AgBS2, (001) film, about 9 Å thick (on the ordered crystal's own axes), with O for the outermost S
functional: TASK
EA: 3.67 eV

AsCr2PS8 (Cm, #8)
functional: optB88-vdW
net magnetization: 0.50 μB per atom

F3Ir2O2, (001)-oriented film, ≈11-Å-thick layer, indices in the ordered crystal's lattice basis
functional: DFT (LDA)
remark: doubtful: the cells may be in different spin or electronic states, so their differences needn't come from the stated change
density of electronic states g(E) within roughly 0.2 eV on either side of the Fermi level: 0.656 states/eV per atom

Fe3Mn2Ni2 (1 0 0) surface (C2/m, #12), film thickness 4.9 Å
functional: hybrid DFT (HSE06)
remark: not the ground state; doubtful: it includes the strain energy of another functional's geometry
specific surface energy: 1.63 J/m2

CaGe2PdRu (I-4m2, #119), neutral Ca vacancy (VCa), supercell of 25 atoms
functional: DFT (r2SCAN)
density of electronic states g(E) within roughly 0.4 eV on either side of the Fermi level: 0.401 states/eV per atom

Cl6LiTiTl2 (10-10) surface (P-3m1, #164), film thickness 17.8 Å
functional: hybrid DFT (HSE06)
computed energy gap: 2.64 eV

GeO4Sn (Cmmm, #65), substitutional B impurity at the Ge site (BGe), on 1 of 8 sublattice sites
functional: hybrid DFT (HSE06)
remark: doubtful: it includes the strain energy of another functional's geometry
substitutional energy: 3.03 eV

F8HfSn2, neutral Sn vacancy (VSn) in a sheet, supercell of 33 atoms
functional: hybrid DFT (HSE06)
remark: doubtful
E_vac − E_VBM: 8.03 eV

Mg3Au4Zn (P4/mmm), (110) surface, 6.9 Å film
functional: PET-OMAD-S (machine-learned potential)
specific surface energy: 0.85 J/m2

As2Ca2Cd (Cmc21, #36), neutral As vacancy (VAs) (8-fold site), supercell of 30 atoms
functional: DFT (r2SCAN)
total magnetization of the cell: 1 Bohr magnetons
maximum atom-resolved spin moment: 0.099 Bohr magnetons

In2N2Sr (P63/mmc, #194), neutral In-on-Sr antisite (InSr), supercell of 40 atoms
functional: r2SCAN+D3(BJ)
computed energy gap between occupied and unoccupied states: 0.000 eV

AuCNb2 (Cmcm, #63)
functional: PET-OMat-S (machine-learned potential)
volume per atom: 15.3 A^3/atom

Ge3Sn2Te5 (0 1 0) surface (Cm, #8), film thickness 4.3 Å
functional: HISS
remark: doubtful: it includes the strain energy of another functional's geometry
specific surface energy: 0.16 J/m2

O9Te4 (R-3, #148), substitutional Pb impurity at the Te site (PbTe) (6-fold site), on 1 of 8 sublattice sites
functional: HSE06+D3(BJ)
computed largest gap near E_F: 2.002 eV
computed energy gap between occupied and unoccupied states: 0.353 eV
total magnetization of the cell: 2 Bohr magnetons
maximum atom-resolved spin moment: 0.215 Bohr magnetons

VPd, (001) film, about 12 Å thick, with Ag for the outermost Pd
functional: DFT-PBEsol
mean distance to the closest neighbouring atom: 2.601 Å
z_max − z_min of the atomic positions: 10.64 Å
first-neighbor distance from a substitutional site to the film's host atoms: 2.772 Å

F6SrTi, (110)-oriented film, around 9 Å in thickness, indices relative to the ordered structure's axes, outermost F exchanged for Br
functional: DFT-PBEsol
maximum atom-resolved spin moment: 0.250 Bohr magnetons

Cd4S3Se (R3m, #160), substitutional Ga impurity at the Cd site (GaCd) (site 1 of 8), on 1 of 24 sublattice sites
functional: hybrid DFT (HSE06)
remark: doubtful: the cell, or its vacuum, may be too small for this result
computed largest gap near E_F: 0.878 eV

MgCdHg3Te5 (Imm2), (010) surface, 9.2 Å film
functional: DFT (r2SCAN)
EA: 4.15 eV

Ir5Mn (0 1 0) surface (Cmmm, #65), film thickness 17.0 Å
functional: DFT (r2SCAN)
density of electronic states g(E) within roughly 0.2 eV on either side of the Fermi level: 0.952 states/eV per atom
spin polarization around the Fermi energy: 25.01 %
maximum atom-resolved spin moment: 3.212 Bohr magnetons

Au3InSc2 (P-3m1, #164), neutral Sc-on-In antisite (ScIn), supercell of 36 atoms
functional: DFT-PBEsol
density of electronic states g(E) within roughly 0.4 eV on either side of the Fermi level: 0.540 states/eV per atom

As2In6N3P (10-10) surface (P31m, #157), film thickness 17.3 Å
functional: DFT (r2SCAN)
density of electronic states g(E) within roughly 0.2 eV on either side of the Fermi level: 0.047 states/eV per atom

Se4SiSn2 (Cm, #8)
functional: PET-OMAD-S (machine-learned potential)
ΔH_f: -0.37 eV per atom

1T-Te2Ti, substitutional Ir impurity at the Ti site (IrTi), on 1 of 9 sublattice sites
functional: r2SCAN+rVV10
lattice parameter a: 3.771 Å
lattice parameter c: 6.635 Å
mean dopant–neighbour distance over the 6 closest atoms: 2.704 Å
relative variation of the volume per atom: -0.262 %

ScMn4Al8 (I4/mmm)
functional: HISS
density of electronic states g(E) within roughly 0.4 eV on either side of the Fermi level: 0.274 states/eV per atom